Compound	Space group	Case	Theory	Minimum optical phonon frequency ω_min at the Γ point (imaginary modes negative) [cm⁻¹]
tetragonal CCd₂Li₄S₂	No. 123	-	PET-MAD-S 1.6 (machine-learned potential)	-81.28
hexagonal tungsten carbide	No. 187	-3% biaxial strain in the (0001) plane	GGA-PBE	589.5
tetragonal N₅Zr₈	No. 115	-	PET-OMat-S (machine-learned potential)	115.7
hexagonal Al₃C₃Ti	No. 194	-	PET-OMAD-S (machine-learned potential)	110.8
LaScB2O6	R-3	-	MACE-MPA-0 (machine-learned potential)	74.30
tetragonal Au₂Sc	No. 139	-	GGA-PBEsol	98.24
monoclinic Co₂CuNi₃	No. 12	-	EAM (force field)	160.3
tetragonal InN₄Sc₂Y	No. 119	-0.75% biaxial strain in the (001) plane	r²SCAN	146.0
MoFeB2	I41md	-	SevenNet-0 (machine-learned potential)	77.38
trigonal B₄N₃P	No. 156	-	GGA-PBEsol	216.6
rhombohedral AlO₆RuSc₂	No. 146	-	SevenNet-0 (machine-learned potential)	158.6
Sc3AlN4	P4/mmm	-	BLYP	-163.5